At the HSE06 level, BaAu$_{2}$BiAs (P2$_{1}$/m, #11) shows a calculated electronic band gap of 0.00 eV.
According to r2SCAN+rVV10, C$_{12}$H$_{8}$F$_{12}$I$_{2}$N$_{2}$ (P$\bar{1}$, #2) has a band-gap shift per unit pressure of 15.1 meV/GPa, a calculated V(dE_g/dV) of -0.16 eV, a calculated dE_g^dir/d ln V of -0.38 eV and an inverse volume compressibility of 10.8 GPa.